Simulation summary

ZnV4S8 (space group F-43m) by DFT-r2SCAN -> ΔE_hull 0.0 meV atom⁻¹, atomisation energy per atom 4.51 eV per atom, density ρ 3.75 g/cc
Ba2LaRhO6 (space group C2/m) by DFT-r2SCAN -> m(Rh) 0.96 Bohr magnetons